Calculated properties

Hf₆Ni₈Ir₈Si₇ (space group Fm-3m) by DFT (r2SCAN) -> net moment 0.00 μB per atom
Ag₂CuMnO₄ (space group C2/m) by DFT (PBE) -> net moment 0.00 μB per atom
MgInGaO₄ (space group R3m) by DFT (r2SCAN) -> net moment 0.00 μB per atom
Lu₇Pt₃ (space group P6₃mc) by DFT (r2SCAN) -> net moment 0.17 μB per atom
Ba₃Ni₂Tc₂O₁₂ (space group R3m) by r2SCAN+U -> net moment 0.00 μB per atom
NaGaH3 (space group P-3) by DFT (r2SCAN) -> net moment 0.00 μB per atom
CrF₄ (space group I4₁md) by DFT (r2SCAN) -> net moment 0.00 μB per atom
Y2Cu5Be12 (space group R3m) by DFT (PBE) -> net moment 0.00 μB per atom
Zr6Ta2Mo2C9 (space group R-3m) by DFT (r2SCAN) -> net moment 0.00 μB per atom
RbFeO₂ (space group I-4) by r2SCAN+U -> net moment 0.00 μB per atom
La₆GaBr₇ (space group Fm-3m) by r2SCAN+U -> net moment 0.00 μB per atom
Mg₂CdWN₄ (space group Pc) by DFT (r2SCAN) -> net moment 0.00 μB per atom
LiY₂CuTe₄ (space group P3m1) by r2SCAN+rVV10 -> net moment 0.00 μB per atom
MnAgAs (space group P6₃mc) by DFT (r2SCAN) -> net moment 0.00 μB per atom
Ag₂CuF₄ (space group P2₁/c) by DFT (PBE) -> net moment 0.00 μB per atom
Ce₃N₄ (space group R-3m) by DFT (r2SCAN) -> net moment 0.00 μB per atom
AuInPb (space group R-3m) by DFT (r2SCAN) -> net moment 0.00 μB per atom
LiLuTe₂ (space group P-3m1) by DFT (r2SCAN) -> net moment 0.00 μB per atom
KAsTe₃ (space group P1) by DFT (r2SCAN) -> net moment 0.00 μB per atom
Bi₂SeS₂ (space group R3m) by r2SCAN+D4 -> net moment 0.00 μB per atom
perovskite InCrO₃ by DFT (r2SCAN) -> net moment 0.00 μB per atom
ScHfBr4F2 (space group P-1) by r2SCAN+rVV10 -> net moment 0.00 μB per atom
alpha-Al₂O₃ (space group R-3c) by r2SCAN+U -> net moment 0.00 μB per atom
V2MoO8 (space group P-3m1) by r2SCAN+rVV10 -> net moment 0.00 μB per atom
Cs₂PoF₆ (space group C2/m) by hybrid DFT (HSE06) -> net moment 0.00 μB per atom
Cs₂AgTaS₄ (space group Fddd) by DFT (PBE) -> net moment 0.00 μB per atom
Mn₂ZnP₂ (space group P4₂/nmc) by DFT (r2SCAN) -> net moment 0.00 μB per atom
KNiO (space group C2/m) by r2SCAN+rVV10 -> net moment 0.00 μB per atom
CsNaTe (space group P6₃/mmc) by DFT (r2SCAN) -> net moment 0.00 μB per atom
sulvanite-type Cu₃TaTe₄ by DFT (r2SCAN) -> net moment 0.00 μB per atom
ZrTa₈S (space group P4/nmm) by DFT (PBE) -> net moment 0.00 μB per atom
Zr₅Sn₃C (space group P6₃/mcm) by DFT (PBE) -> net moment 0.00 μB per atom